DFT results

gaseous Y(OMe)3 (name: trimethoxoyttrium) was studied in ωB97M-V without VV10//ωB97X-D3(BJ) (remark: not checked against measurements), where its mean static electronic polarizability equals 13.6 Å³.
the gas-phase bond fission of SnF(NH$_{2}$)$_{3}$ yielding Sn(NH$_{2}$)$_{3}$ + F was studied in ωB97M-V//ωB97X-D3(BJ) (remark: not checked against measurements), where its bond dissociation energy at 0 K equals 5.03 eV.
Sodium at an interstitial site (Na$_{i}$) in α-aluminum(III) oxide (defect charge +1, conc. 1E20 cm-3, w/o free-carrier scattering, directional avg.) was studied in PBEsol (partly with r2SCAN force constants) + T-matrix and Boltzmann transport (remark: the same calculation in r2SCAN missed its lab check on dopants that give free carriers; the defect's scattering is probably a little low), where its lattice thermal conductivity at 300 K (with only the defect's force-constant change, as if it had no mass) equals 31.6 W/(m K).
The recoil ejection of SiCl from the surface of pristine Si(100) in the p(2×2) buckled-dimer reconstruction after an uptake of 1.7 Cl atoms nm⁻² (one run with SiCl recoiling as a unit at an initial 9.227 eV along the outward normal, bound to the surface by 3 Si–Si bonds, its Si starting 1.93 Å below the uppermost atom, 1.18 nm² supercell at 0 K) was studied in r2SCAN molecular dynamics, where its magnetic moment within the SiCl's atomic spheres (at 122.9 fs) equals 0.24 μB and its magnetic moment within the SiCl's atomic spheres (at 157.04 fs) equals 0.29 μB.